r2SCAN+rVV10 run on amorphous Sn51In49 oxide (remark: a learned potential made the glass; this method failed its lab check; its conductivities tend to be low) finished: AF thermal conductivity at 300 K = 0.795 W/mK, thermal diffusivity coefficient at 300 K = 0.324 mm²/s
r2SCAN+rVV10 run on melt-quenched amorphous Sb13Te87 (remark: a learned potential made the glass; this method failed its lab check; its conductivities tend to be low) finished: AF thermal conductivity at 300 K = 0.150 W/mK, thermal diffusivity coefficient at 300 K = 0.133 mm²/s
r2SCAN+rVV10 run on melt-quenched amorphous 48.1In2O3–51.9ZnO (mol%) (remark: a learned potential made the glass; this method failed its lab check; its conductivities tend to be low) finished: AF thermal conductivity at 300 K = 0.816 W/mK, thermal diffusivity coefficient at 300 K = 0.317 mm²/s
r2SCAN+rVV10 run on amorphous Ge25In20As6Se49 (remark: a learned potential made the glass; this method failed its lab check; its conductivities tend to be low) finished: AF thermal conductivity at 300 K = 0.208 W/mK, thermal diffusivity coefficient at 300 K = 0.141 mm²/s
r2SCAN+rVV10 run on melt-quenched amorphous Sb19Ge12Te38Se31 (remark: a learned potential made the glass; this method failed its lab check; its conductivities tend to be low) finished: AF thermal conductivity at 300 K = 0.139 W/mK, thermal diffusivity coefficient at 300 K = 0.116 mm²/s
r2SCAN+rVV10 run on melt-quenched amorphous C56B44 (mass density 2.977 g cm⁻³) (remark: a learned potential made the glass; the glass is under strong stress; this method failed its lab check; its conductivities tend to be low) finished: AF thermal conductivity at 300 K = 2.06 W/mK, thermal diffusivity coefficient at 300 K = 0.815 mm²/s
r2SCAN+rVV10 run on melt-quenched amorphous 78HfO2–22ZrO2 (mol%) (remark: a learned potential made the glass; this method failed its lab check; its conductivities tend to be low) finished: AF thermal conductivity at 300 K = 0.876 W/mK, thermal diffusivity coefficient at 300 K = 0.343 mm²/s
r2SCAN+rVV10 run on melt-quenched amorphous 88.9TiO2–11.1Nb2O5 (mol%) (remark: a learned potential made the glass; this method failed its lab check; its conductivities tend to be low) finished: AF thermal conductivity at 300 K = 1.14 W/mK, thermal diffusivity coefficient at 300 K = 0.443 mm²/s
r2SCAN+rVV10 run on melt-quenched amorphous 15.6Ta2O5–84.4TeO2 (mol%) (remark: a learned potential made the glass; this method failed its lab check; its conductivities tend to be low) finished: AF thermal conductivity at 300 K = 0.549 W/mK, thermal diffusivity coefficient at 300 K = 0.263 mm²/s
r2SCAN+rVV10 run on melt-quenched amorphous Sb7Te79S14 (remark: a learned potential made the glass; this method failed its lab check; its conductivities tend to be low) finished: AF thermal conductivity at 300 K = 0.147 W/mK, thermal diffusivity coefficient at 300 K = 0.126 mm²/s
r2SCAN+rVV10 run on melt-quenched amorphous Ge19Te73Se8 (remark: a learned potential made the glass; this method failed its lab check; its conductivities tend to be low) finished: AF thermal conductivity at 300 K = 0.121 W/mK, thermal diffusivity coefficient at 300 K = 0.106 mm²/s
r2SCAN+rVV10 run on melt-quenched amorphous 39TiO2–37SiO2–24HfO2 (mol%) (remark: a learned potential made the glass; this method failed its lab check; its conductivities tend to be low) finished: AF thermal conductivity at 300 K = 0.811 W/mK, thermal diffusivity coefficient at 300 K = 0.360 mm²/s
r2SCAN+rVV10 run on melt-quenched amorphous 62.6Al2O3–22.8TiO2–14.6HfO2 (mol%) (remark: a learned potential made the glass; this method failed its lab check; its conductivities tend to be low) finished: AF thermal conductivity at 300 K = 1.30 W/mK, thermal diffusivity coefficient at 300 K = 0.508 mm²/s
r2SCAN+rVV10 run on melt-quenched amorphous 19.8Ta2O5–37.1WO3–22.8BaO–20.4TiO2 (mol%) (remark: a learned potential made the glass; this method failed its lab check; its conductivities tend to be low) finished: AF thermal conductivity at 300 K = 0.476 W/mK, thermal diffusivity coefficient at 300 K = 0.245 mm²/s
r2SCAN+rVV10 run on melt-quenched amorphous 55ZrO2–25TiO2–20HfO2 (mol%) (remark: a learned potential made the glass; this method failed its lab check; its conductivities tend to be low) finished: AF thermal conductivity at 300 K = 1.01 W/mK, thermal diffusivity coefficient at 300 K = 0.391 mm²/s
r2SCAN+rVV10 run on melt-quenched amorphous 62.6ZrO2–25.7TiO2–11.7Al2O3 (mol%) (remark: a learned potential made the glass; this method failed its lab check; its conductivities tend to be low) finished: AF thermal conductivity at 300 K = 1.09 W/mK, thermal diffusivity coefficient at 300 K = 0.429 mm²/s
r2SCAN+rVV10 run on melt-quenched amorphous Al0.55Si0.45O1.05N0.45 (remark: a learned potential made the glass; this method failed its lab check; its conductivities tend to be low) finished: AF thermal conductivity at 300 K = 1.27 W/mK, thermal diffusivity coefficient at 300 K = 0.577 mm²/s
r2SCAN+rVV10 run on melt-quenched amorphous Ge16Ag13Te42Se29 (remark: a learned potential made the glass; this method failed its lab check; its conductivities tend to be low) finished: AF thermal conductivity at 300 K = 0.145 W/mK, thermal diffusivity coefficient at 300 K = 0.108 mm²/s
r2SCAN+rVV10 run on melt-quenched amorphous Sb26Ge5Te69 (remark: a learned potential made the glass; this method failed its lab check; its conductivities tend to be low) finished: AF thermal conductivity at 300 K = 0.162 W/mK, thermal diffusivity coefficient at 300 K = 0.140 mm²/s
r2SCAN+rVV10 run on amorphous Si76Mg24 oxide (remark: a learned potential made the glass; this method failed its lab check; its conductivities tend to be low) finished: AF thermal conductivity at 300 K = 0.941 W/mK, thermal diffusivity coefficient at 300 K = 0.516 mm²/s
r2SCAN+rVV10 run on amorphous Y2Si2O7 (remark: a learned potential made the glass; this method failed its lab check; its conductivities tend to be low) finished: AF thermal conductivity at 300 K = 0.749 W/mK, thermal diffusivity coefficient at 300 K = 0.348 mm²/s
r2SCAN+rVV10 run on melt-quenched amorphous Zr0.45Sr0.33Al0.17La0.05O0.813N0.498 (remark: a learned potential made the glass; this method failed its lab check; its conductivities tend to be low) finished: AF thermal conductivity at 300 K = 0.727 W/mK, thermal diffusivity coefficient at 300 K = 0.352 mm²/s
r2SCAN+rVV10 run on melt-quenched amorphous Zr0.53Hf0.4La0.07O0.786N0.786 (remark: a learned potential made the glass; this method failed its lab check; its conductivities tend to be low) finished: AF thermal conductivity at 300 K = 0.859 W/mK, thermal diffusivity coefficient at 300 K = 0.357 mm²/s
r2SCAN+rVV10 run on melt-quenched amorphous 65Al2O3–35Ta2O5 (mol%) (remark: a learned potential made the glass; this method failed its lab check; its conductivities tend to be low) finished: AF thermal conductivity at 300 K = 0.841 W/mK, thermal diffusivity coefficient at 300 K = 0.365 mm²/s
r2SCAN+rVV10 run on melt-quenched amorphous Ge50Si11Te39 (remark: a learned potential made the glass; this method failed its lab check; its conductivities tend to be low) finished: AF thermal conductivity at 300 K = 0.177 W/mK, thermal diffusivity coefficient at 300 K = 0.131 mm²/s
r2SCAN+rVV10 run on melt-quenched amorphous 66.3HfO2–28.4SiO2–5.3Ta2O5 (mol%) (remark: a learned potential made the glass; this method failed its lab check; its conductivities tend to be low) finished: AF thermal conductivity at 300 K = 0.655 W/mK, thermal diffusivity coefficient at 300 K = 0.290 mm²/s
r2SCAN+rVV10 run on melt-quenched amorphous 70.1ZnO–18.8Ga2O3–11Al2O3 (mol%) (remark: a learned potential made the glass; this method failed its lab check; its conductivities tend to be low) finished: AF thermal conductivity at 300 K = 0.757 W/mK, thermal diffusivity coefficient at 300 K = 0.293 mm²/s
r2SCAN+rVV10 run on melt-quenched amorphous Ge32S48Te20 (remark: a learned potential made the glass; this method failed its lab check; its conductivities tend to be low) finished: AF thermal conductivity at 300 K = 0.170 W/mK, thermal diffusivity coefficient at 300 K = 0.132 mm²/s
r2SCAN+rVV10 run on melt-quenched amorphous 72Al2O3–28Ta2O5 (mol%) (remark: a learned potential made the glass; this method failed its lab check; its conductivities tend to be low) finished: AF thermal conductivity at 300 K = 0.930 W/mK, thermal diffusivity coefficient at 300 K = 0.399 mm²/s
r2SCAN+rVV10 run on amorphous Zr55Si37La8 oxide (remark: a learned potential made the glass; this method failed its lab check; its conductivities tend to be low) finished: AF thermal conductivity at 300 K = 0.828 W/mK, thermal diffusivity coefficient at 300 K = 0.371 mm²/s
r2SCAN+rVV10 run on melt-quenched amorphous Sb55Sn7Se38 (remark: a learned potential made the glass; this method failed its lab check; its conductivities tend to be low) finished: AF thermal conductivity at 300 K = 0.184 W/mK, thermal diffusivity coefficient at 300 K = 0.139 mm²/s
r2SCAN+rVV10 run on melt-quenched amorphous Ge40S34Se26 (remark: a learned potential made the glass; this method failed its lab check; its conductivities tend to be low) finished: AF thermal conductivity at 300 K = 0.193 W/mK, thermal diffusivity coefficient at 300 K = 0.137 mm²/s